[HSE06 ΔSCF on r2SCAN+rVV10 geometries] hydroxylated hexagonal La2O3(0001) (10.0 OH/nm²), N atom (in C6H18HfN3; bonded to 2 C and Hf; accepting an H bond from O; one of 3 alike) of the adsorbed product of the step O-H* + Hf(NMe2)4 → O-Hf(NMe2)3* + HNMe2, coverage 0.83 per nm² (remark: not checked against measurements; one of several forms of this termination; the surface is metastable, as it has a lower form; the product may have lower forms; a little less sure, as it converged slowly): core-level N 1s binding-energy shift (relative to N bonded to 2 C and Hf in gaseous Hf(NMe2)4) = -1.99 eV